First-principles data

Calculations on K3HgNi2F9 [P-3m1] with r²SCAN+U yield an electron occupation of the 2p subshell per fluorine atom of 5.8 and an occupied F 2p band centre relative to the VBM of -2.67 eV.
With r2SCAN meta-GGA, we obtain for NbV3Mo6 [P-1] an electron occupation of the 4d subshell per niobium atom of 4.3, a Nb 4d-band center vs. E_F (occupied states) of -2.14 eV, an electron occupation of the 3d subshell per vanadium atom of 3.9, a V 3d-band center vs. E_F (occupied states) of -1.55 eV, an electron occupation of the 4d subshell per molybdenum atom of 5.2 and a Mo 4d-band center vs. E_F (occupied states) of -2.50 eV.
Calculations on BaAg2InSn [Imm2] with r2SCAN meta-GGA yield an electron occupation of the 5p subshell per barium atom of 6.0, a Ba 5p-band center vs. E_F (occupied states) of -13.96 eV, an electron occupation of the 4d subshell per silver atom of 9.8, an Ag 4d-band center vs. E_F (occupied states) of -4.93 eV, an electron occupation of the 5s subshell per indium atom of 1.4 and an In 5s-band center vs. E_F (occupied states) of -5.45 eV.
Calculations on pyrophanite (MnTiO3) [R-3] with r²SCAN+U yield an electron occupation of the 3d subshell per manganese atom of 5.1, an occupied Mn 3d band centre relative to the VBM of -2.34 eV, an electron occupation of the 3d subshell per titanium atom of 1.9, an occupied Ti 3d band centre relative to the VBM of -4.08 eV, an electron occupation of the 2p subshell per oxygen atom of 5.0 and an occupied O 2p band centre relative to the VBM of -3.55 eV.
Calculations on Lu5Rh4Ge10 [P4/mbm] with r2SCAN meta-GGA yield an electron occupation of the 4s subshell per germanium atom of 1.3, a Ge 4s-band center vs. E_F (occupied states) of -8.97 eV, an electron occupation of the 4p subshell per germanium atom of 2.8 and a Ge 4p-band center vs. E_F (occupied states) of -3.42 eV.
Calculations on AgAsOS [P2_1] with r2SCAN meta-GGA yield an electron occupation of the 4d subshell per silver atom of 9.8, an occupied Ag 4d band centre relative to the VBM of -3.36 eV, an electron occupation of the 4s subshell per arsenic atom of 1.5, an occupied As 4s band centre relative to the VBM of -8.93 eV, an electron occupation of the 4p subshell per arsenic atom of 1.9 and an occupied As 4p band centre relative to the VBM of -4.43 eV.
With r²SCAN+U, we obtain for BaNdMn2O6 [P4/mmm] an electron occupation of the 5p subshell per barium atom of 5.9, a Ba 5p-band center vs. E_F (occupied states) of -11.27 eV, an electron occupation of the 5d subshell per neodymium atom of 1.1, a Nd 5d-band center vs. E_F (occupied states) of -3.65 eV, an electron occupation of the 3d subshell per manganese atom of 4.9 and a Mn 3d-band center vs. E_F (occupied states) of -4.38 eV.
Calculations on BaNi2N4 [Cmmm] with r2SCAN meta-GGA yield an electron occupation of the 5p subshell per barium atom of 6.0, a Ba 5p-band center vs. E_F (occupied states) of -14.32 eV, an electron occupation of the 3d subshell per nickel atom of 8.6, a Ni 3d-band center vs. E_F (occupied states) of -2.23 eV, an electron occupation of the 2p subshell per nitrogen atom of 3.3 and a N 2p-band center vs. E_F (occupied states) of -7.23 eV.
With r²SCAN+rVV10, we obtain for C16H13Cl2P [P-1] an electron occupation of the 2p subshell per carbon atom of 3.1, an electron occupation of the 1s subshell per hydrogen atom of 0.7, an occupied H 1s band centre relative to the VBM of -5.47 eV, an electron occupation of the 3p subshell per phosphorus atom of 2.6, an electron occupation of the 3p subshell per chlorine atom of 5.3 and an occupied Cl 3p band centre relative to the VBM of -3.61 eV.
With r2SCAN meta-GGA, we obtain for Nb6PtGa [I4/mmm] an electron occupation of the 4d subshell per niobium atom of 4.2, a Nb 4d-band center vs. E_F (occupied states) of -1.97 eV, an electron occupation of the 5d subshell per platinum atom of 8.8, a Pt 5d-band center vs. E_F (occupied states) of -3.92 eV, an electron occupation of the 4s subshell per gallium atom of 1.1 and a Ga 4s-band center vs. E_F (occupied states) of -6.86 eV.
Calculations on C7H5BiMoO2 [C2/c] with r²SCAN+rVV10 yield an electron occupation of the 4d subshell per molybdenum atom of 5.1, an occupied Mo 4d band centre relative to the VBM of -2.25 eV, an electron occupation of the 1s subshell per hydrogen atom of 0.7, an occupied H 1s band centre relative to the VBM of -7.24 eV, an electron occupation of the 2p subshell per carbon atom of 2.7 and an occupied C 2p band centre relative to the VBM of -5.70 eV.
Calculations on GaCr5S8 [Cm] with r2SCAN meta-GGA yield an electron occupation of the 4s subshell per gallium atom of 1.8, an occupied Ga 4s band centre relative to the VBM of -3.78 eV, an electron occupation of the 4p subshell per gallium atom of 0.9, an electron occupation of the 3d subshell per chromium atom of 4.7, an occupied Cr 3d band centre relative to the VBM of -2.27 eV and an electron occupation of the 3p subshell per sulfur atom of 4.6.
With r2SCAN meta-GGA, we obtain for Cs2Na2IrO4 [C2/m] an electron occupation of the 5p subshell per cesium atom of 5.9, an occupied Cs 5p band centre relative to the VBM of -9.01 eV, an electron occupation of the 5d subshell per iridium atom of 6.6, an occupied Ir 5d band centre relative to the VBM of -3.83 eV, an electron occupation of the 2p subshell per oxygen atom of 5.1 and an occupied O 2p band centre relative to the VBM of -3.04 eV.
With r²SCAN+U, we obtain for AcMoO4 [I4_1/a] an electron occupation of the 2p subshell per oxygen atom of 4.7 and an occupied O 2p band centre relative to the VBM of -4.29 eV.
With r2SCAN meta-GGA, we obtain for Ca3Si8P14 [P2_1/c] an electron occupation of the 3p subshell per silicon atom of 2.5, an electron occupation of the 3p subshell per phosphorus atom of 3.8 and an occupied P 3p band centre relative to the VBM of -3.39 eV.
Calculations on C12H19Cl3N2O [P1] with r²SCAN+rVV10 yield an electron occupation of the 2p subshell per carbon atom of 2.8, an occupied C 2p band centre relative to the VBM of -5.25 eV, an electron occupation of the 1s subshell per hydrogen atom of 0.6, an occupied H 1s band centre relative to the VBM of -5.68 eV, an electron occupation of the 2p subshell per oxygen atom of 4.8 and an occupied O 2p band centre relative to the VBM of -4.10 eV.